We ran DFT-LDA on Hf₂W₃ (#166) and found that its density of states within about 0.2 eV of the Fermi energy is 0.882 states/eV per atom.
When titanium dibromide (#160) is calculated with PBEsol+DMFT, the maximum long-time d-shell magnetic moment in the paramagnetic phase is 0.030 Bohr magnetons and the maximum short-time (τ = 0) d-shell moment is 1.603 Bohr magnetons.
We ran r2SCAN meta-GGA on rock-salt zinc oxide (+1.5% biaxial strain parallel to (110)) and found that its total energy per atom referenced to zero strain is 4.255 meV atom⁻¹ and its mean biaxial stress (tension positive) is 4.613 GPa.
We ran OFR2 on La2ScZrP4 (P2/m) and found that its density of states within about 0.2 eV of the Fermi energy is 0.253 states/eV per atom.